First-principles data

compound, system, theory, remark, ⁹³Nb quadrupole coupling constant e²Qq/h [MHz]
monoclinic ZrO₂, "Nb on the Zr site neighboring Sc on the Zr site, charge -1, spin 1/2, about C1 symmetry, nucleus: Nb with 7 O at 1.96 to 2.31 Å, part of the defect and with the most spin", DD-PBE0 on HSE06 geometries, not checked against measurements, 121
m-HfO₂, "Nb on the Hf site neighboring an O-site vacancy, charge -1, spin 1, on the O site with 4 Hf at a mean 2.20 Å, about C1 symmetry, nucleus: Nb with 6 O at 2.12 to 2.26 Å, part of the defect and with the most spin", DD-PBE0 on HSE06 geometries, not checked against measurements, -29.1